DFT results

According to DD-PBE0 on HSE06 geometries, substitutional C on the N site neighboring substitutional C on the N site in w-aluminum nitride (charge +1, spin 1/2, about Cs symmetry, nucleus: Al with 3 N at 1.87 to 1.90 Å and 1 C at 2.04 Å, 2.04 Å from the atom with the most spin, mean of 2 alike) (remark: this charge is never the stable one) has an aluminum-27 nuclear quadrupole coupling eQV_zz/h of 7.13 MHz and a ∫(ρ↑ − ρ↓) dV over the atom's Voronoi cell of 0.050 electrons.
According to r²SCAN+rVV10, the ligand transfer F* + Al(CH3)3 → CH3* + AlF(CH3)2, which hands CH3 to a top Y atom (originally bonded to 3 O and 3 F) on fluorinated (111)-oriented slab of bixbyite Y<sub>2</sub>O<sub>3</sub> with 3.1 × 10¹⁴ fluorine atoms per cm² (periodic surface cell, 1.94 nm² in area) (remark: this method missed its lab check on barriers; a higher saddle may lie on the way; a lower path may exist; the barrier may be largely the molecule's release from another site; the saddle may be that of another motion) has a transition-state energy vs. reactants at infinite separation of 0.31 eV.
According to r²SCAN + Landauer transport, Mn at the Σ7 (0001) twist grain boundary in hcp Ru (substituting for Ru, 2.26 solute atoms per nm²) (remark: this method missed its lab check on pure metals' clean boundaries; the functionals differ widely on the added resistance; what a magnetic solute adds depends strongly on the functional; may not be converged) has an excess specific resistance relative to the clean boundary of 0.101 fΩ m², a Sharvin-corrected specific resistance of 0.728 fΩ m², a mean electron reflectance of 55.1 % and a Landauer conductance per unit area of 0.7569 ×10¹⁵ S/m².
At the DFT (r2SCAN) level, an O atom (bonded to 2 In and 1 Ga; 1.72 Å from the defect) at interstitial H (charge -1; as a hydroxyl; nearest metals Ga at 2.4 Å, In at 2.6 Å, In at 2.7 Å, In at 2.7 Å and In at 3.2 Å) in amorphous In-Ga-Zn oxide (In:Ga:Zn = 10:1:1) (remark: such values missed their lab check; a learned potential made the glass; metals trap two of the electrons, and in HSE06 such forms are almost never as stable as charge +1; includes a lasting rearrangement of the glass) shows a ¹⁷O quadrupolar coupling constant C_Q of 4.34 MHz and a η (EFG) of 0.37.
At the harmonic transition-state theory on optB88-vdW//rev-vdW-DF2 level, the reaction MoCp2Cl2* → Mo(cyclo[CCHCHCHCH])CpCl2* + H* on Mo(110) precovered with 11.4 H per nm² (1.75 nm² cell) (remark: the same calculation in rev-vdW-DF2 missed its lab check on clean surfaces' barriers; any barrier to entering the layer is left out; may be too fast, as any rise to the separated fragments isn't counted) shows a common logarithm of the reaction probability per surface collision from the gas phase at 300 °C, layer blocking not included of 0.0.
At the harmonic transition-state theory on optB88-vdW//rev-vdW-DF2 level, the reaction SiH<sub>2</sub>I<sub>2</sub>* → SiHI<sub>2</sub>* + H* on Si-terminated IrSi(011) (axes b < a < c) precovered with 5.1 F per nm² (slab area 1.57 × 10⁻¹⁴ cm² per cell) (remark: the same calculation in rev-vdW-DF2 missed its lab check on clean surfaces' barriers; any barrier to entering the layer is left out; the saddle is mainly another motion than the bond's breaking) shows a common logarithm of the reaction probability per surface collision from the gas phase at 300 °C, layer blocking not included of 0.0.
At the HSE06-D3(BJ)//r²SCAN+rVV10 level, the reaction N-H* + Ge(NMe2)4 → N-Ge(NMe2)3* + HNMe2 (first ligand exchange) on β-Si<sub>3</sub>N<sub>4</sub>(0001) terminated with 6.0 NH<sub>2</sub> and 6.0 NH groups per nm² (simulation box cross-sectional area: 1.50 nm2) shows a lowest unoccupied eigenvalue of the final-state slab (E<sub>vac</sub> = 0, any gas-phase product removed) of -0.86 eV.
According to transition-state theory on PBEsol, a single Co adatom on Al(111) with Si in a quarter of its top layer (remark: not checked against measurements; the adatom is metastable, as it's lower once it enters or rearranges the surface; it's partly embedded in the top layer; the added element's arrangement is assumed; the prefactor is assumed, and may be tenfold off; only a scale, as the barrier is under 3 kT) has a site-exchange rate per path with a top-layer atom, 25 °C of 2.4e+12 s⁻¹, a site-exchange rate per path with a top-layer atom, 100 °C of 3.7e+12 s⁻¹, a site-exchange rate per path with a top-layer atom, 250 °C of 6.4e+12 s⁻¹ and a site-exchange rate per path with a top-layer atom, 400 °C of 9.3e+12 s⁻¹.
According to rev-vdW-DF2, Al(CH3)2 adsorbed on Al-terminated Al3Ta(110) precovered with 8.6 Cl per nm² (1.4 nm² cell) (remark: the surface itself rearranges; the layer has a lower arrangement that the search missed; may include a further rebuilding of the surface) has a net Bader charge of the adsorbate of 0.85 e, a Δφ on adsorption of -0.30 eV and a largest harmonic frequency of the adsorbed species of 3033 cm-1.
At the transition-state theory with Eckart tunneling on PBE0-D3(BJ)//ωB97X-D3(BJ) level, the gas-phase conversion of ZrCl<sub>3</sub>F to ZrCl<sub>2</sub>F<sub>2</sub> via protonolysis by HF with release of HCl (remark: the same calculation in ωB97M-V missed its lab check on rates) shows a log₁₀ of the rate coefficient in cm³ molecule⁻¹ s⁻¹ at 100 °C in the high-pressure limit of -12.8, a log₁₀ of the rate coefficient in cm³ molecule⁻¹ s⁻¹ at 200 °C in the high-pressure limit of -12.8, a log₁₀ of the rate coefficient in cm³ molecule⁻¹ s⁻¹ at 300 °C in the high-pressure limit of -12.8 and a log₁₀ of the rate coefficient in cm³ molecule⁻¹ s⁻¹ at 400 °C in the high-pressure limit of -12.8.
According to optB86b-vdW on r²SCAN geometries, a substitutional Rh impurity in Au (gold) in Fm-3m (remark: not checked against measurements) has a heat of solution of Rh from bulk rhodium of 0.35 eV.
At the r²SCAN+rVV10 level, fluorinated anatase TiO2(101), with 5.2 terminal F and 5.2 bridging F per nm², after adsorbing 3.4 HF per nm² (1.16 nm² cell) (remark: a rebuilt layer, which a real surface needn't reach; from a provisional projection) shows an average ICOHP of the F-Ti bonds for added F coordinated to 1 Ti of -5.86 eV and an average F–Ti ICOBI of added F atoms coordinated to 1 Ti of 0.87.
At the rev-vdW-DF2 level, the surface reaction MoCl<sub>4</sub>* → MoCl<sub>3</sub>* + Cl* on silicon-terminated Mo<sub>3</sub>Si(110) precovered with 7.4 CH<sub>3</sub>/nm² (slab area 1.35 × 10⁻¹⁴ cm² per cell) (remark: the layer has a lower arrangement that the search missed; the layer rearranges into a higher form than its reference, and a lower one may exist) shows a length of the breaking Mo-Cl bond in the transition state of 3.08 Å, a ν<sub>imag</sub> of the transition state (magnitude, slab frozen) of 70 cm-1, a net Bader charge on the adsorbate in the activated complex of -1.21 e and a zero-point vibrational energy correction to the forward reaction barrier of 0.03 eV.
According to optB88-vdW on rev-vdW-DF2 geometries, an ordered monolayer of the phosphonic acid C10H6F17O3P (R-PO(OH)2 → RPO3H* + ½ H2, R = 1H,1H,2H,2H-perfluorodecyl) on clean Pt(111) single-crystal surface (remark: this kind of calculation missed its lab check) has a surface density that minimises the energy per adsorbed molecule (2.5, 3 and 3.75 compared) of 3.00 molecules/nm².
According to DFT (r2SCAN), substitutional B on the Ga site neighboring substitutional Mn on the Ga site in wurtzite gallium(III) nitride in P6<sub>3</sub>mc (charge 0, C1 symmetry, atom: the defect's B, with 4 N as neighbours) has a largest wavenumber from the one-atom partial Hessian (rest of the lattice frozen) of 659 cm-1, a middle principal Einstein frequency of the atom with the rest of the lattice held fixed of 619 cm-1 and a lowest vibrational wavenumber from the single-atom partial Hessian (all other atoms frozen) of 603 cm-1.
At the ωB97X-V level, the reactant complex of the gas-phase ligand exchange MoO2(acac)2 + Al(CH3)3 → MoO2(acac)(CH3) + Al(acac)(CH3)2 (singlet; acac: acetylacetonate) shows a d(Al–O) for the bond formed by the reaction of 3.61 Å and a Mayer bond order (MBO) of the Al–O bond created during the reaction of 0.00.